Simulation summary

formula	symmetry	system	functional	remark	result	lab value
GaSnSbS4	-	isolated sheet	GLLB-SC	-	electron band mass 0.64 m0	-
SnSe2 (tin diselenide)	I-42d	using the SnS2 cell parameters	PBEsol	doubtful	mean clamped-ion dielectric constant 9.784; polarization-averaged long-wavelength refractive index 3.128	unstrained SnSe2 (P-3m1): electronic permittivity = 10.7 (in the basal plane, infrared reflectivity), refractive index = 2.88 (along c)
TaVCN	P4/mmm	-	r2SCAN	-	enthalpy of formation -0.86 eV/atom	-
CdNiTiTe4	-	isolated sheet, biaxial strain ε∥ = +1.5%	WC	-	net spin moment 0.00 μ_B/atom	-
HfPtS4	P2/m	+0.75% (100) biaxial strain	PET-MAD-S 1.6+D3(BJ) (machine-learned potential)	-	energy difference ΔE with respect to the unstrained lattice 0.964 meV per atom; direction-averaged in-plane stress σip (positive for tension) 0.990 GPa	-
wurtzite zinc selenide	-	-	PET-OMAD-S+D3(BJ) (machine-learned potential)	-	energy relative to zinc blende 3.63 meV per atom	-
Cs2PbGeI6	Fm-3m	-	r2SCAN	-	theoretical direct gap Eg,dir 1.151 eV	-
ordered Zr0.5Ti0.5N	P4/mmm	-	r2SCAN	-	enthalpy of formation -1.87 eV/atom	-
Ge5C	P-62m	-	PBE	-	electronic density of states near the Fermi level (within about 0.4 eV) 0.074 states/eV per atom	-
Re2ZnAl	P4/mmm	-	PBEsol	-	electronic density of states near the Fermi level (within about 0.2 eV) 0.925 states/eV per atom; Fermi velocity averaged over the Fermi surface 5.334 10⁵ m/s	-
LiCu3	I4/mmm	-	PBEsol	-	electronic density of states near the Fermi level (within about 0.2 eV) 0.311 states/eV per atom; Fermi velocity averaged over the Fermi surface 8.828 10⁵ m/s	-
HfCoNi2Si4	Pm	+1% strain applied along the [100] axis	WC	-	electronic density of states near the Fermi level (within about 0.2 eV) 0.436 states/eV per atom	-